Calculated properties

the reaction Rh(EtCp)(cod)* → Rh(cod)* + (EtCp)* on Rh(211) precovered with 7.9 O per nm², 1.78 nm² cell, cod: 1,5-cyclooctadiene by optB88-vdW//rev-vdW-DF2 (remark: the same calculation in rev-vdW-DF2 missed its lab check on clean surfaces' barriers; any barrier to entering the layer is left out) → TS energy vs. gas-phase reactant -0.85 eV
reaction Ru(CH2CHCHCH2)(PhEt)* → Ru(CH2CHCHCH)(PhEt)* + H* on Ru(0001) precovered with 7.5 O per nm², 1.59 nm² cell, PhEt: ethylbenzene by optB88-vdW//rev-vdW-DF2 (remark: the same calculation in rev-vdW-DF2 missed its lab check on clean surfaces' barriers; the barrier may be far too high, as the path may not begin at the reactant's lowest pose) → TS energy vs. gas-phase reactant -1.52 eV, transition-state destabilisation relative to the clean surface, both energies referenced to the gas (positive = less stable) 1.34 eV